Calculated properties

Within DFT (r2SCAN), Ni3PtAl4 (P4/mmm) is found to have a wavelength (dip in reflectance) of 600 nm and a reflectance (dip in reflectance) of 34 %.
Hf2RuB2 (P4/mbm) was studied in DFT (r2SCAN), where its wavelength (dip in reflectance) equals 460 nm and its reflectance (dip in reflectance) equals 48 %.
Within DFT (r2SCAN), Ba4AgIn2 (I4/mmm) is found to have a wavelength (dip in reflectance) of 500 nm and a reflectance (dip in reflectance) of 37 %.
Within DFT (r2SCAN), Sc4Rh3Al (P4/mmm) is found to have a wavelength (dip in reflectance) of 510 nm and a reflectance (dip in reflectance) of 30 %.
Within DFT (r2SCAN), ScVFe (Imma) is found to have a wavelength (dip in reflectance) of 460 nm and a reflectance (dip in reflectance) of 50 %.
TiRh4Ir (Cmmm) was studied in DFT (r2SCAN), where its wavelength (dip in reflectance) equals 520 nm and its reflectance (dip in reflectance) equals 68 %.
SrCu2 (I41/amd) was studied in DFT (r2SCAN), where its wavelength (dip in reflectance) equals 650 nm and its reflectance (dip in reflectance) equals 55 %.
BaAgZnGa2 (I-4m2) was studied in DFT (r2SCAN), where its wavelength (dip in reflectance) equals 400 nm and its reflectance (dip in reflectance) equals 45 %.
Within DFT (r2SCAN), CaYRh2As2 (P-3m1) is found to have a wavelength (dip in reflectance) of 500 nm and a reflectance (dip in reflectance) of 45 %.
TaVRh (P4mm) was studied in DFT (r2SCAN), where its wavelength (dip in reflectance) equals 480 nm and its reflectance (dip in reflectance) equals 54 %.
NaTl (P63/mmc) was studied in DFT (r2SCAN), where its wavelength (dip in reflectance) equals 480 nm and its reflectance (dip in reflectance) equals 53 %.
Ti3MnRu2 (P4/mmm) was studied in DFT (r2SCAN), where its wavelength (dip in reflectance) equals 450 nm and its reflectance (dip in reflectance) equals 53 %.
Mg8Ni2Pd (C2/m) was studied in DFT (r2SCAN), where its wavelength (dip in reflectance) equals 700 nm and its reflectance (dip in reflectance) equals 61 %.
Ca3Cu2Al9 (Immm) was studied in DFT (r2SCAN), where its wavelength (dip in reflectance) equals 750 nm and its reflectance (dip in reflectance) equals 57 %.
Cr2NiRh (P4/mmm) was studied in DFT (r2SCAN), where its wavelength (dip in reflectance) equals 660 nm and its reflectance (dip in reflectance) equals 51 %.
Mg5Au4Zn2 (C2/m) was studied in DFT (r2SCAN), where its wavelength (dip in reflectance) equals 630 nm and its reflectance (dip in reflectance) equals 70 %.